Simulation summary

According to r2SCAN, CuPbOSe in P4/nmm, No. 129 has a width of the transparency window above the lowest plasmon of 0.45 eV, a bandwidth of hyperbolic dispersion of 0.00 eV, a chroma C* of 13, a L* colour parameter of 44, an a* value of -10 and a b* component in CIE L*a*b* color space of -7.

At the r2SCAN level, Cu$_3$SiS$_4$ in I$\bar{4}$2m, No. 121 shows a width of the transparency window above the lowest plasmon of 0.00 eV, a bandwidth of hyperbolic dispersion of 0.00 eV, a chroma C* of 10, a L* colour parameter of 45, an a* value of 1 and a b* component in CIE L*a*b* color space of -10.

According to r2SCAN+D4, Y2NBrF in P-3m1 has a width of the transparency window above the lowest plasmon of 0.49 eV, a bandwidth of hyperbolic dispersion of 1.34 eV, a chroma C* of 21, a L* colour parameter of 47, an a* value of 21 and a b* component in CIE L*a*b* color space of 3.

At the r2SCAN level, La$_2$Sb$_2$O$_7$ in Fd$\bar{3}$m, No. 227 shows a width of the transparency window above the lowest plasmon of 0.64 eV, a bandwidth of hyperbolic dispersion of 0.00 eV, a chroma C* of 10, a L* colour parameter of 47, an a* value of -6 and a b* component in CIE L*a*b* color space of 8.

At the r2SCAN level, LaSr$_3$O$_4$ in P4/nmm, No. 129 shows a width of the transparency window above the lowest plasmon of 0.00 eV, a bandwidth of hyperbolic dispersion of 0.40 eV, a chroma C* of 22, a L* colour parameter of 35, an a* value of 19 and a b* component in CIE L*a*b* color space of 10.

At the r2SCAN level, Pd$_2$LaBaO$_4$ in P4/mmm, No. 123 shows a width of the transparency window above the lowest plasmon of 0.00 eV, a bandwidth of hyperbolic dispersion of 0.99 eV, a chroma C* of 4, a L* colour parameter of 52, an a* value of -1 and a b* component in CIE L*a*b* color space of 3.

According to r2SCAN+rVV10, Y$_2$LaSr$_2$Se$_4$I$_2$ in P$\bar{3}$m1, No. 164 has a width of the transparency window above the lowest plasmon of 0.00 eV, a bandwidth of hyperbolic dispersion of 0.59 eV, a chroma C* of 16, a L* colour parameter of 38, an a* value of 13 and a b* component in CIE L*a*b* color space of 10.

According to r2SCAN, 3R-TaS$_2$ has a width of the transparency window above the lowest plasmon of 0.78 eV, a bandwidth of hyperbolic dispersion of 0.71 eV, a chroma C* of 8, a L* colour parameter of 55, an a* value of 3 and a b* component in CIE L*a*b* color space of -7.

According to r2SCAN, RaN$_4$ in Pnma, No. 62 has a width of the transparency window above the lowest plasmon of 7.23 eV, a bandwidth of hyperbolic dispersion of 0.24 eV, a chroma C* of 21, a L* colour parameter of 79, an a* value of 1 and a b* component in CIE L*a*b* color space of 21.

At the r2SCAN level, Sc$_{17}$CO$_6$N$_{10}$ in C2/m, No. 12 shows a width of the transparency window above the lowest plasmon of 0.05 eV, a bandwidth of hyperbolic dispersion of 0.00 eV, a chroma C* of 21, a L* colour parameter of 36, an a* value of 17 and a b* component in CIE L*a*b* color space of -14.

At the r2SCAN level, Ba$_2$C$_3$ in I$\bar{4}$3d, No. 220 shows a width of the transparency window above the lowest plasmon of 0.52 eV, a bandwidth of hyperbolic dispersion of 0.00 eV, a chroma C* of 44, a L* colour parameter of 32, an a* value of 44 and a b* component in CIE L*a*b* color space of -2.

According to r2SCAN, NaSr3Ta4O12 in Im-3 has a width of the transparency window above the lowest plasmon of 3.11 eV, a bandwidth of hyperbolic dispersion of 0.00 eV, a chroma C* of 94, a L* colour parameter of 59, an a* value of 54 and a b* component in CIE L*a*b* color space of 77.

At the r2SCAN level, AlLa$_3$O$_5$ in P4/mmm, No. 123 shows a width of the transparency window above the lowest plasmon of 0.00 eV, a bandwidth of hyperbolic dispersion of 0.74 eV, a chroma C* of 41, a L* colour parameter of 62, an a* value of 18 and a b* component in CIE L*a*b* color space of 37.

At the r2SCAN level, Bi$_4$Sr$_2$BaKO$_{12}$ in P1, No. 1 shows a width of the transparency window above the lowest plasmon of 0.00 eV, a bandwidth of hyperbolic dispersion of 0.00 eV, a chroma C* of 12, a L* colour parameter of 39, an a* value of -5 and a b* component in CIE L*a*b* color space of -10.

According to r2SCAN, Sc$_2$Ca$_3$S$_5$ in C2/m, No. 12 has a width of the transparency window above the lowest plasmon of 1.73 eV, a bandwidth of hyperbolic dispersion of 0.00 eV, a chroma C* of 6, a L* colour parameter of 34, an a* value of 5 and a b* component in CIE L*a*b* color space of -3.

According to r2SCAN, Ti$_8$O$_5$N$_3$F$_8$ in P4/mmm, No. 123 has a width of the transparency window above the lowest plasmon of 0.00 eV, a bandwidth of hyperbolic dispersion of 0.37 eV, a chroma C* of 16, a L* colour parameter of 41, an a* value of 14 and a b* component in CIE L*a*b* color space of -7.

At the r2SCAN level, Nd$_4$Sr$_{12}$O$_{15}$ in Im$\bar{3}$m, No. 229 shows a width of the transparency window above the lowest plasmon of 0.00 eV, a bandwidth of hyperbolic dispersion of 0.00 eV, a chroma C* of 56, a L* colour parameter of 57, an a* value of -21 and a b* component in CIE L*a*b* color space of 52.

According to r2SCAN, PtAu2Al6 in Immm has a width of the transparency window above the lowest plasmon of 0.00 eV, a bandwidth of hyperbolic dispersion of 0.00 eV, a chroma C* of 65, a L* colour parameter of 89, an a* value of -5 and a b* component in CIE L*a*b* color space of 65.

At the r2SCAN+rVV10 level, W$_2$Na$_3$O$_7$ in Cmc2$_1$, No. 36 shows a width of the transparency window above the lowest plasmon of 2.09 eV, a bandwidth of hyperbolic dispersion of 1.35 eV, a chroma C* of 13, a L* colour parameter of 33, an a* value of 1 and a b* component in CIE L*a*b* color space of -13.

At the r2SCAN level, LiTiO2 in Fd-3m shows a width of the transparency window above the lowest plasmon of 2.22 eV, a chroma C* of 65, a L* colour parameter of 45, an a* value of 56, a b* component in CIE L*a*b* color space of 32 and a smallest principal plasma frequency ħω_p of 1.05 eV.

At the r2SCAN+rVV10 level, HfBa$_2$KTe$_5$ in Cmcm, No. 63 shows a width of the transparency window above the lowest plasmon of 0.00 eV, a bandwidth of hyperbolic dispersion of 1.37 eV, a chroma C* of 9, a L* colour parameter of 61, an a* value of -8 and a b* component in CIE L*a*b* color space of -3.

At the r2SCAN level, BiCa$_6$O$_6$ in I4/mmm, No. 139 shows a width of the transparency window above the lowest plasmon of 2.14 eV, a bandwidth of hyperbolic dispersion of 2.26 eV, a chroma C* of 57, a L* colour parameter of 83, an a* value of -14 and a b* component in CIE L*a*b* color space of 56.

According to r2SCAN, Sc$_3$Se$_4$ in Cmmm, No. 65 has a width of the transparency window above the lowest plasmon of 0.02 eV, a bandwidth of hyperbolic dispersion of 0.03 eV, a chroma C* of 9, a L* colour parameter of 59, an a* value of -5 and a b* component in CIE L*a*b* color space of -8.

At the r2SCAN level, ZnSe in Fm-3m shows a width of the transparency window above the lowest plasmon of 1.60 eV, a bandwidth of hyperbolic dispersion of 0.00 eV, a chroma C* of 6, a L* colour parameter of 65, an a* value of -3 and a b* component in CIE L*a*b* color space of -5.